Simulation summary

Q: What does GGA-PBEsol give for Al2PAs (R3m) (-1% biaxial strain in the (0001) plane)?
A: The εzz (z normal to the (0001) plane) is 0.559 %.

Task: estimate the GGA-PBE result for GdAgS2 (R3m) (-3.6% equibiaxial strain in (0001)).
Answer: εzz (z normal to the (0001) plane) 5.083 %

Task: estimate the PBE+D3(BJ) result for WSnS4 (P-6m2) (-2.4% equibiaxial strain in (0001)).
Answer: εzz (z normal to the (0001) plane) 0.764 %

Q: What does GGA-PBEsol give for Nb5MoN6 (P-6m2) (+0.8% equibiaxial strain in (0001))?
A: The εzz (z normal to the (0001) plane) is -0.312 %.